Cd₃S₅SeZn₃ in P1, no. 1 was studied in PBEsol, where its V/N equals 22 Å³/atom.
CNRuTi in R3m, no. 160 was studied in SevenNet-0 (machine-learned potential), where its enthalpy of formation equals -0.5 eV/atom.
Ni2AgCu3Al2 in R3m was studied in EAM (force field), where its elastic stiffness coefficient c11 equals 167.5 GPa, its elastic stiffness coefficient c12 equals 88.61 GPa, its elastic stiffness coefficient c13 equals 67.46 GPa, its elastic stiffness coefficient c33 equals 174.8 GPa and its elastic stiffness coefficient c44 equals 17.33 GPa.
Within r2SCAN, Pd₂PtV₃ in P4/mmm, no. 123 is found to have a V/N of 14 Å³/atom.